Relaxed structures from a DFT study of interstitial In near the interface of amorphous HfO2 on amorphous In3GaZn2O8

They can include metastable forms and reference structures, such as a clean host or a free molecule. Learned potentials proposed many of the starting structures, and made any amorphous part.

A periodic cell (Ga10Hf40In31O160Zn20, charge +1), relaxed in HSE06:
261
Lattice="11 0 0 0 11 0 0 0 26.6804" pbc="T T T"
O 4.353 5.799 0.326
In 1.719 9.247 0.26
O 5.047 0.037 0.534
O 3.481 8.299 0.717
Ga 0.833 4.077 0.752
In 9.647 1.822 0.948
O 10.51 5.394 0.909
Zn 5.059 1.886 1.122
O 0.419 7.784 1.112
O 7.039 5.322 1.419
Zn 6.908 7.404 1.413
O 7.428 9.683 1.471
O 8.863 7.366 1.565
In 9.612 9.404 1.783
In 1.91 0.941 1.928
O 0.613 2.587 1.913
O 1.948 5.077 1.947
O 0.696 10.217 1.889
In 4.844 9.533 1.96
In 3.653 6.543 2.098
Zn 7.214 0.417 2.318
In 8.903 5.276 2.342
Zn 5.923 4.142 2.402
Ga 0.735 6.46 2.398
O 9.241 0.414 2.47
O 3.563 2.147 2.462
O 6.458 2.298 2.485
O 5.376 7.641 2.745
O 9.188 3.215 2.751
O 3.101 10.41 2.933
Zn 3.022 3.832 3.252
O 2.112 7.364 3.274
O 4.604 5.05 3.423
O 10.492 5.983 3.645
O 5.744 10.718 3.552
In 1.508 9.255 3.683
Zn 4.176 0.84 3.89
Zn 7.77 2.477 3.929
O 10.245 9.101 3.882
In 0.005 3.331 3.991
O 7.902 5.636 4.232
O 0.646 1.266 4.33
In 9.918 0.116 4.51
In 5.747 6.6 4.627
In 9.214 7.393 4.639
O 1.83 4.021 4.72
O 7.264 8.114 4.843
O 7.981 0.692 4.884
In 6.592 9.936 5.308
O 3.46 1.257 5.574
O 7.027 3.124 5.631
O 9.782 3.686 5.614
O 3.797 6.934 5.654
O 1.8 9.351 5.744
Ga 8.069 4.665 5.843
In 2.551 5.298 6.172
In 1.514 0.964 6.258
O 6.316 5.561 6.312
O 4.735 9.688 6.376
O 9.894 7.801 6.548
Ga 3.308 8.489 6.502
O 10.586 10.956 6.53
In 7.588 1.437 6.848
Zn 5.457 3.617 6.805
Ga 4.26 0.378 7.011
Zn 0.253 9.105 6.976
O 7.422 10.379 7.175
O 5.566 1.595 7.404
O 3.778 4.263 7.417
O 8.776 5.18 7.525
O 0.973 5.48 7.468
In 10.6 3.893 7.606
O 0.804 2.152 7.9
Ga 9.142 6.933 7.938
O 2.702 0.195 7.955
O 9.031 2.275 8
Zn 6.22 6.133 8.113
O 2.736 8.089 8.206
In 10.227 0.565 8.548
O 6.228 4.16 8.692
O 7.535 7.495 8.69
O 0.335 9.696 8.895
Zn 1.447 6.662 8.976
In 6.962 9.529 8.999
Zn 2.116 1.869 9.323
O 10.381 7.018 9.329
Zn 5.487 1.431 9.426
In 8.011 3.589 9.498
In 4.238 4.441 9.471
O 5.148 10.505 9.522
In 2.466 9.698 9.565
O 8.872 10.117 9.713
O 10.02 4.202 9.786
O 5.209 6.436 9.792
O 3.937 2.436 9.858
O 7.253 1.739 9.991
O 2.624 5.551 10.219
Ga 10.247 8.819 10.227
O 10.306 1.196 10.516
O 2.23 0.404 10.722
O 1.542 7.917 10.694
Ga 9.786 5.893 10.807
O 1.615 2.918 11.145
O 7.977 5.192 11.103
In 6.917 6.987 11.052
In 3.679 7.186 11.058
O 6.577 8.989 11.079
In 8.401 0.659 11.25
O 9.066 7.628 11.33
O 3.613 9.185 11.483
Ga 5.183 10.135 11.456
In 10.605 3.001 11.551
Zn 0.65 0.289 11.771
In 3.478 1.872 11.9
O 10.78 9.551 11.935
O 3.993 3.981 12.14
In 2.016 4.725 12.098
O 5.338 0.861 12.222
O 10.841 5.153 12.156
O 8.67 2.608 12.362
O 5.268 6.705 12.499
In 1.294 8.238 12.75
Zn 7.98 4.361 12.904
O 7.827 10.674 12.911
O 10.913 1.38 13.175
O 2.559 6.519 13.202
In 9.075 8.719 13.169
Ga 4.895 5.06 13.26
O 2.636 0.985 13.606
O 5.207 9.821 13.707
O 6.351 4.119 13.808
O 10.736 7.323 13.769
O 7.621 7.395 13.842
O 1.221 3.85 13.937
Zn 5.832 7.999 13.945
Hf 6.323 0.417 14.121
Zn 9.239 1.952 14.103
Zn 3.372 10.32 14.274
Hf 10.993 5.485 14.392
O 9.137 4.641 14.459
O 2.222 8.746 14.623
Hf 1.168 1.924 14.714
O 4.304 5.291 15.023
O 5.224 1.948 15.13
O 8.174 0.739 15.227
Hf 3.121 6.966 15.313
In 9.774 10.184 15.329
Zn 8.251 6.707 15.494
O 10.383 2.559 15.593
O 0.666 10.993 15.638
O 4.89 7.958 15.677
Hf 5.797 3.928 15.776
O 1.498 5.875 15.848
O 6.068 10.793 16.188
O 2.468 2.32 16.255
O 10.006 5.987 16.279
O 3.306 10.647 16.284
O 7.465 2.869 16.444
O 6.983 5.447 16.416
Hf 9.226 3.966 16.503
Hf 1.627 9.682 16.825
Hf 4.365 1.254 16.851
O 7.659 7.986 16.994
Hf 5.815 8.96 17.168
Hf 7.751 0.988 17.258
O 2.529 7.806 17.263
O 4.631 3.434 17.353
O 10.839 8.334 17.397
O 9.456 10.672 17.485
O 0.136 4.112 17.609
Hf 0.645 6.418 17.648
Hf 2.045 3.326 17.904
O 9.252 2.048 18.248
O 5.954 1.3 18.312
O 8.641 4.673 18.289
Hf 7.07 6.046 18.364
Hf 9.029 8.8 18.359
O 5.376 7.42 18.452
O 4.532 9.899 18.54
O 1.376 10.655 18.541
O 7.269 10.04 18.558
O 3.385 1.913 18.702
O 2.186 5.196 18.71
O 0.913 2.128 19.095
Hf 10.51 0.58 19.204
O 5.992 4.825 19.342
Hf 5.249 3.014 19.467
Hf 10.083 3.676 19.457
O 10.713 5.903 19.514
O 8.373 7.207 19.488
Hf 3.712 8.154 19.476
O 1.572 7.754 19.779
O 10.043 9.566 19.94
Hf 5.93 10.712 20.04
Hf 2.533 0.7 20.122
O 6.846 2.453 20.506
Hf 1.56 5.797 20.637
O 4.546 1.05 20.737
O 9.865 1.93 20.684
O 3.676 6.536 20.666
O 8.766 4.493 20.771
O 2.76 9.744 20.79
O 5.099 9.032 20.927
O 0.659 0.211 20.995
O 0.519 3.992 21.023
O 4.33 3.698 21.177
Hf 9.328 6.346 21.158
Hf 0.743 9.103 21.195
O 7.327 10.657 21.41
O 2.32 1.945 21.736
O 0.129 6.999 21.876
Hf 7.493 3.496 22.003
Hf 0.333 2.149 22.089
O 8.063 7.618 22.091
Hf 4.414 5.501 22.272
O 6.435 5.223 22.396
O 2.274 5.65 22.538
Hf 3.915 9.165 22.631
Hf 4.175 2.162 22.677
Hf 8.227 9.529 22.67
O 1.974 8.58 22.829
O 10.245 9.418 22.774
O 4.229 0.057 23.135
O 8.888 5.388 23.088
O 6.212 2.367 23.264
O 8.918 2.626 23.263
O 4.805 7.391 23.282
O 0.621 0.685 23.716
O 4.051 4.053 23.66
O 0.443 3.257 23.818
Hf 7.291 6.596 23.81
Hf 1.363 6.877 23.829
O 8.642 10.917 24.241
O 7.308 8.65 24.266
O 3.227 1.835 24.578
Hf 9.736 4.22 24.551
Hf 7.564 1.7 24.667
Hf 10.534 10.256 24.681
O 6.157 0.202 24.946
O 10.952 5.918 24.91
O 3.757 9.221 24.853
O 5.774 5.819 24.998
O 2.825 6.319 25.045
O 0.603 8.514 25.234
Hf 4.146 0.133 25.281
Hf 1.186 1.909 25.262
O 8.047 3.513 25.466
O 8.431 6.251 25.49
Hf 3.853 4.354 25.625
Hf 4.508 7.408 25.592
Hf 7.319 9.905 26.079
O 10.864 0.576 26.182
O 10.604 3.125 26.206
O 9.317 9.161 26.213
O 2.169 3.517 26.285
Zn 6.778 4.694 26.297
O 5.266 3.219 26.443
Hf 10.041 7.117 26.364
O 2.388 0.302 26.511
O 6.058 8.321 26.549
O 7.977 0.969 26.613

A periodic cell (Ga20Hf80In61O320Zn40, charge +3), relaxed in HSE06:
521
Lattice="11 11 0 -11 11 0 0 0 26.6804" pbc="T T T"
O 4.348 5.81 0.335
In 1.71 9.263 0.263
O 4.345 16.771 0.332
In 1.726 20.231 0.267
O -5.93 11.001 0.515
O 5.049 11.046 0.545
Ga 0.834 4.074 0.742
O -7.515 8.281 0.722
O 3.465 8.306 0.727
Ga 0.826 15.087 0.753
In -1.353 1.817 0.949
O -0.488 5.397 0.911
In -1.367 12.834 0.944
O -0.506 16.391 0.911
O 0.403 7.798 1.128
Zn -5.928 12.853 1.093
Zn 5.058 12.903 1.124
O 0.423 18.769 1.117
O -3.97 5.299 1.424
Zn -4.098 7.376 1.418
Zn 6.907 7.421 1.426
O -3.974 16.333 1.429
O -3.582 9.68 1.486
O 7.429 9.671 1.476
O -2.147 7.355 1.584
O -2.136 18.366 1.597
In -1.397 9.403 1.778
In -1.384 20.403 1.791
O 0.622 2.58 1.91
O 1.942 5.078 1.935
O 0.688 10.23 1.895
In -9.09 11.922 1.917
In 1.89 11.959 1.949
O 0.592 13.606 1.913
O 0.699 21.201 1.893
In -6.14 9.512 1.964
In 4.834 9.537 1.962
O 1.939 16.071 1.968
In 3.643 6.55 2.104
In 3.654 17.529 2.103
In -2.1 5.248 2.331
Zn -3.792 11.414 2.331
Zn 7.205 11.413 2.295
In -2.111 16.272 2.341
Ga 0.719 6.453 2.394
O -7.43 13.122 2.429
Zn -5.11 15.131 2.36
Ga 0.735 17.461 2.412
O -1.769 11.421 2.455
O 9.236 11.407 2.483
O 3.555 13.157 2.455
O -4.567 13.288 2.497
O 6.446 13.289 2.512
Zn 5.943 15.139 2.466
O -1.819 3.189 2.74
O -5.622 7.619 2.759
O 5.365 7.644 2.755
O -1.834 14.217 2.772
O -7.887 10.398 2.928
O 3.095 10.418 2.93
Zn 3.02 3.813 3.188
O 2.098 7.345 3.287
Zn 3.013 14.827 3.267
O 2.116 18.357 3.29
O 4.593 5.042 3.421
O 4.594 16.041 3.453
O -0.523 5.97 3.644
O -5.25 10.696 3.571
O 5.744 10.714 3.556
In 1.508 9.247 3.664
O -0.501 16.943 3.654
In 1.525 20.254 3.696
O -0.766 9.117 3.878
Zn -6.812 11.838 3.868
Zn 4.186 11.849 3.868
Zn 7.784 13.419 3.949
Zn -3.265 13.488 3.938
O -0.738 20.081 3.893
In 0.011 3.274 3.974
In -0.006 14.39 3.987
O -3.128 5.603 4.213
O -3.098 16.633 4.247
O 0.669 1.209 4.316
O 0.653 12.314 4.298
In 9.916 11.096 4.518
In -1.072 11.155 4.465
In 5.749 6.589 4.621
In -1.804 7.386 4.596
In -1.79 18.383 4.632
O 1.848 3.95 4.677
In -5.259 6.574 4.65
O 1.84 14.998 4.761
O -3.75 8.077 4.888
O 7.259 8.102 4.853
O -3.024 11.686 4.882
O 7.985 11.658 4.926
In -4.383 9.921 5.323
In 6.583 9.925 5.313
O 3.447 12.282 5.545
O -1.239 3.578 5.583
O -7.524 12.259 5.562
O -1.212 14.716 5.638
O 3.796 6.909 5.679
O 1.807 9.339 5.722
O -3.961 14.12 5.667
O 7.024 14.066 5.654
O 3.813 17.925 5.69
Ga -2.934 4.612 5.801
O -9.171 9.343 5.768
Ga -2.933 15.671 5.862
In 2.586 5.223 6.101
In 1.499 12.059 6.238
In 2.599 16.274 6.191
O -4.706 5.477 6.322
In -9.469 11.943 6.253
O -4.694 16.556 6.321
O -6.238 9.683 6.4
O 4.702 9.676 6.365
O -1.131 7.853 6.495
Ga -7.668 8.482 6.537
Ga 3.283 8.466 6.509
O 10.598 10.942 6.529
O -0.424 11.058 6.488
O -1.13 18.797 6.551
Zn 0.21 9.18 6.849
In -3.367 12.422 6.847
Zn 5.47 14.563 6.841
In 7.588 12.406 6.911
Zn -5.532 14.609 6.858
Ga -6.709 11.388 6.977
Ga 4.226 11.371 6.96
Zn 0.248 20.087 6.952
O 7.412 10.346 7.186
O -3.521 10.364 7.198
O 0.975 5.386 7.349
O -2.201 5.196 7.417
O -5.395 12.578 7.42
O 5.537 12.559 7.411
O 3.783 4.282 7.463
O 3.807 15.242 7.473
O 1.011 16.481 7.469
In -0.445 3.843 7.591
In -0.393 14.935 7.606
O -2.247 16.196 7.56
O 0.826 2.127 7.891
Ga -1.822 6.909 7.859
O 2.688 11.251 7.948
O 0.813 13.196 7.936
O -8.23 11.213 7.975
O -1.946 13.283 8.021
Ga -1.908 17.971 7.953
O -1.954 2.251 8.053
Zn -4.666 6 8.128
Zn -4.811 17.15 8.105
O 2.704 8.087 8.241
O 2.779 19.077 8.257
In 10.26 11.524 8.552
In -0.723 11.603 8.564
O -3.421 7.455 8.703
O 7.487 7.537 8.726
O 0.361 9.756 8.73
O -4.787 15.176 8.729
Zn 1.484 6.59 8.767
O 6.305 15.06 8.827
O 0.422 20.698 8.853
In -3.923 9.514 9.032
Zn 1.451 17.683 8.953
In 6.992 9.68 9.07
O -0.507 6.937 9.185
Zn -8.87 12.867 9.322
Zn 2.134 12.872 9.339
O -0.617 17.985 9.293
Zn 5.406 12.335 9.424
Zn -5.478 12.407 9.428
In 4.212 4.478 9.52
In -2.991 14.594 9.478
In 4.255 15.438 9.51
In -8.5 9.724 9.552
In 2.503 9.746 9.551
O 4.997 10.402 9.556
O -5.704 10.471 9.606
In -2.995 3.31 9.72
O -0.981 4.18 9.74
O 8.997 10.003 9.737
O 7.27 12.22 9.731
O -5.803 6.407 9.759
O 5.193 6.437 9.818
O -2.022 10.078 9.793
O -0.968 15.194 9.799
O -7.024 13.444 9.856
O 3.943 13.436 9.902
Ga -0.595 8.721 10.019
O -3.694 12.708 9.982
O 2.556 5.744 10.233
O 2.607 16.61 10.244
Ga -0.555 19.776 10.257
O -0.599 1.143 10.511
O -0.638 12.143 10.594
Ga -1.187 5.824 10.715
O -8.713 11.412 10.75
O 1.313 19.02 10.739
O 2.235 11.421 10.762
Ga -1.19 16.9 10.782
In -4.106 6.917 10.928
In 6.963 7.061 10.914
O 1.058 8.46 10.872
O -3.021 16.237 11.05
O 1.646 2.952 11.132
O -1.78 7.622 11.136
O 6.614 9.066 11.149
In 3.697 18.153 11.112
O -2.981 5.245 11.17
In 3.77 7.161 11.198
O -4.286 8.937 11.214
O 1.609 13.935 11.21
In 8.496 11.553 11.253
In -2.576 11.661 11.286
O -1.89 18.617 11.328
O -7.353 9.143 11.395
In -0.394 2.975 11.549
O 3.548 9.13 11.483
Ga -5.754 10.082 11.506
Ga 5.127 10.125 11.503
In -0.411 14.019 11.527
O -2.493 2.678 11.748
Zn -10.276 11.343 11.845
Zn 0.711 11.311 11.883
In -7.452 12.897 11.874
In 3.512 12.895 11.94
O 4.019 4.092 12.05
In 1.993 4.769 12.076
O -0.154 5.16 12.136
O 3.992 15.025 12.136
In 2 15.759 12.123
O -0.256 20.649 12.079
O -5.549 11.863 12.226
O 5.368 11.865 12.224
O -0.171 16.207 12.185
O -2.374 13.656 12.307
O -5.674 6.701 12.51
O 5.422 6.721 12.542
O -0.309 9.836 12.843
Zn -3.088 15.454 12.815
In 1.243 19.285 12.816
Zn -2.973 4.156 12.908
In 1.202 8.293 12.909
In -2.06 8.568 12.889
O -2.948 10.608 13.031
O 8.003 10.671 13.016
O 2.584 6.613 13.116
In -1.949 19.786 13.073
O -0.153 1.495 13.159
O 2.542 17.579 13.168
Ga 4.92 5.083 13.271
O -0.181 12.493 13.273
Ga 4.932 16.058 13.281
O -5.795 9.843 13.646
O -8.331 12.018 13.55
O 2.556 12.012 13.599
O 5.168 9.855 13.692
O -0.431 7.332 13.798
O -4.642 15.103 13.8
O 6.37 15.09 13.803
O 1.269 3.909 13.925
O -0.37 18.462 13.875
Zn -5.197 8.007 13.953
Zn 5.841 8.05 13.98
O 1.209 14.938 13.976
O -3.352 7.632 14.08
O 7.694 7.692 14.079
Hf -4.672 11.441 14.162
Hf 6.343 11.413 14.214
Zn -1.882 13.508 14.181
Zn -7.627 10.357 14.305
O -1.833 4.52 14.432
Hf -0.061 5.477 14.376
Zn 3.349 10.375 14.362
O -1.866 15.563 14.418
Hf -0.056 16.574 14.415
In -1.063 10.925 14.464
O 2.228 19.767 14.624
Hf 1.236 2.013 14.681
O 2.21 8.756 14.7
Zn 9.819 11.759 14.736
Hf 1.213 13.075 14.769
O 4.308 5.309 15.013
O 4.295 16.306 15.016
O -5.764 12.932 15.118
O 5.193 12.924 15.11
O -2.778 11.811 15.185
Hf 3.118 18 15.35
Hf 3.125 7 15.373
O -10.458 10.969 15.393
O 8.087 11.479 15.37
Zn -2.719 6.684 15.581
O 0.607 10.996 15.577
Zn -2.736 17.788 15.614
O -0.497 2.462 15.665
O -6.127 8 15.669
O 4.892 7.974 15.695
O -0.59 13.583 15.659
O 1.47 5.911 15.797
Hf -5.18 14.932 15.796
Hf 5.82 14.907 15.787
O 1.449 16.94 15.837
O -4.92 10.777 16.138
O 5.903 10.787 16.208
O -8.499 13.362 16.237
O -1.007 5.912 16.252
O -7.801 10.698 16.265
O 3.176 10.709 16.325
O 2.465 13.403 16.286
O -1.029 16.976 16.269
O -4.074 5.463 16.411
O 7.469 13.807 16.399
O -3.499 13.865 16.393
O -3.996 16.444 16.439
Hf -1.746 3.827 16.472
Hf -1.772 15 16.611
Hf -9.593 9.753 16.689
Hf 1.491 9.672 16.824
Hf -6.642 12.223 16.867
Hf 4.371 12.231 16.887
O -3.33 7.967 17.034
O 7.631 7.973 17.081
Hf -5.163 8.949 17.186
Hf 5.798 8.964 17.221
O 2.488 18.844 17.248
O 2.505 7.819 17.267
Hf 7.785 11.915 17.314
Hf -3.185 11.969 17.275
O -0.181 8.29 17.384
O -6.328 14.422 17.35
O 4.675 14.402 17.361
O -0.187 19.322 17.387
O 0.155 4.127 17.607
Hf 0.621 6.376 17.635
O -1.526 10.716 17.585
O 9.475 10.71 17.667
O 0.142 15.15 17.656
Hf 0.687 17.473 17.702
Hf 2.038 3.326 17.913
Hf 2.039 14.346 17.972
O -1.729 2.112 18.211
O -2.356 4.674 18.227
Hf -1.951 8.832 18.344
O -5.007 12.305 18.294
O 5.956 12.283 18.346
O -1.757 13.116 18.251
O -2.372 15.708 18.347
Hf -3.908 6.037 18.37
O -5.656 7.425 18.431
Hf -3.95 17.085 18.406
Hf -1.949 19.839 18.361
O 5.333 7.416 18.469
O -6.465 9.935 18.493
O -3.745 10.048 18.523
O 7.228 10.042 18.538
O -9.681 10.702 18.459
O 1.333 10.658 18.546
O 4.502 9.911 18.558
O 2.187 5.199 18.7
O -7.605 12.898 18.675
O 3.379 12.912 18.715
O 2.21 16.224 18.726
O 0.93 2.152 19.125
O 0.905 13.135 19.123
Hf -0.491 0.594 19.221
Hf -0.506 11.584 19.233
Hf -0.934 3.703 19.449
Hf -7.337 8.179 19.417
O -5.017 15.832 19.359
O 5.986 15.84 19.352
O -0.294 5.908 19.508
O -2.627 7.222 19.494
Hf 3.677 8.169 19.501
Hf -5.739 14.011 19.471
Hf 5.264 14.019 19.476
Hf -0.909 14.696 19.512
O -0.293 16.91 19.538
O -2.644 18.225 19.521
O 1.528 18.743 19.729
O 1.565 7.765 19.798
O -0.957 9.546 19.967
Hf -5.072 10.718 20.028
O -0.956 20.523 19.991
Hf 5.913 10.72 20.059
Hf -8.479 11.701 20.1
Hf 2.522 11.7 20.134
O -4.146 13.459 20.511
O 6.85 13.468 20.525
Hf 1.552 5.806 20.643
O -1.147 1.963 20.688
O -2.27 4.527 20.735
O 3.662 6.536 20.673
O -8.264 9.735 20.734
O -6.458 12.055 20.718
O -1.143 12.948 20.709
Hf 1.554 16.815 20.664
O 3.646 17.601 20.675
O 2.745 9.753 20.807
O 4.539 12.056 20.754
O -2.226 15.508 20.814
O 5.082 9.039 20.943
O -5.916 9.051 20.887
O 0.503 4.014 21.032
O -10.342 11.209 20.994
O 0.647 11.213 21.015
O 0.542 14.998 21.036
Hf -1.685 6.366 21.155
Hf 0.726 9.105 21.216
O -6.666 14.696 21.179
O 4.305 14.708 21.16
Hf -1.684 17.375 21.174
Hf 0.726 20.102 21.197
O -3.666 10.652 21.39
O 7.339 10.661 21.397
O -8.681 12.944 21.721
O 2.316 12.941 21.747
O 0.122 7.003 21.881
O 0.131 18.008 21.889
Hf -3.49 3.513 22.018
Hf -3.522 14.506 22.016
Hf 0.333 2.165 22.083
O -2.946 7.624 22.105
Hf 0.335 13.144 22.111
O -2.953 18.634 22.112
Hf 4.413 16.51 22.245
Hf 4.405 5.501 22.279
O -4.574 5.224 22.399
O -4.574 16.235 22.405
O 2.265 5.652 22.544
Hf -7.077 9.143 22.604
O 2.277 16.663 22.551
Hf 3.904 9.176 22.653
Hf -2.785 9.538 22.679
Hf 8.228 9.544 22.678
Hf -6.832 13.155 22.672
Hf 4.175 13.175 22.68
O 1.967 8.584 22.85
O -0.769 9.417 22.793
O 1.984 19.58 22.817
O -0.756 20.42 22.793
O -2.131 5.371 23.081
O -6.779 11.038 23.114
O 4.223 11.07 23.15
O -2.123 16.413 23.115
O -2.082 2.627 23.279
O -6.172 7.384 23.271
O 4.793 7.399 23.296
O -4.797 13.37 23.267
O 6.213 13.379 23.267
O -2.093 13.64 23.274
O 4.053 15.069 23.644
O 0.611 0.692 23.715
O 4.042 4.048 23.663
O 0.613 11.688 23.73
O 0.444 3.264 23.817
Hf -3.725 6.601 23.813
Hf 1.357 6.877 23.836
O 0.44 14.261 23.826
Hf -3.722 17.611 23.823
Hf 1.363 17.891 23.844
O -2.367 10.929 24.244
O -3.712 8.661 24.274
O 7.302 8.666 24.277
O 8.639 10.926 24.255
Hf -1.268 4.224 24.556
O -7.777 12.817 24.566
O 3.225 12.859 24.584
Hf -1.268 15.222 24.554
Hf -0.482 10.26 24.696
Hf -3.446 12.707 24.675
Hf 7.554 12.709 24.68
Hf -0.467 21.263 24.693
O -7.235 9.198 24.84
O -0.056 5.922 24.915
O 3.75 9.237 24.87
O -4.854 11.209 24.935
O -0.057 16.928 24.915
O -5.229 5.812 25.009
O 5.756 5.82 25.002
O 6.154 11.207 24.953
O 2.818 6.322 25.054
O 2.822 17.321 25.054
O 0.587 8.517 25.248
O 0.608 19.521 25.238
Hf 1.188 1.913 25.255
Hf -6.861 11.111 25.261
Hf 4.144 11.153 25.292
Hf 1.182 12.91 25.278
O -2.948 3.516 25.484
O -2.572 6.262 25.485
O -2.955 14.519 25.479
O -2.592 17.269 25.517
Hf 3.861 4.365 25.63
Hf -6.493 7.394 25.601
Hf 4.496 7.418 25.602
Hf 3.851 15.339 25.613
Hf -3.71 9.91 26.092
Hf 7.315 9.907 26.082
O -0.128 0.583 26.192
O -0.393 3.128 26.207
O -1.704 9.165 26.223
O -0.146 11.577 26.196
O -0.402 14.126 26.206
O -1.681 20.162 26.226
O 2.177 3.514 26.281
Zn -4.244 4.675 26.306
O 2.16 14.526 26.29
Zn -4.211 15.721 26.298
Hf -0.968 7.122 26.366
O 5.269 14.185 26.401
Hf -0.965 18.116 26.372
O -8.603 11.282 26.507
O 2.381 11.32 26.518
O -5.73 14.234 26.465
O -4.944 8.305 26.566
O 6.049 8.325 26.557
O -3.043 11.974 26.62
O 7.969 11.967 26.631
